{"formula": "beta-gallium oxide", "sg": "C2/m, No. 12", "case": "substitutional Au impurity at the Ga site, octahedral Ga site, neutral charge state, defect concentration 1 × 10²⁰ cm⁻³, directionally averaged", "xc": "PBEsol (partly with r2SCAN force constants) + T-matrix and Boltzmann transport", "remark": "the same calculation in r2SCAN missed its lab check", "lattice thermal conductivity at 300 K with defect scattering from the mass difference only [W/mK]": 14.1, "κ_L (300 K, defect IFC perturbation only) [W/mK]": 15.3}